First-principles data

N2TaTi (space group P-6m2), at 4 gigapascals by GGA-PBEsol → average volume per atom 9.8 Å^3/atom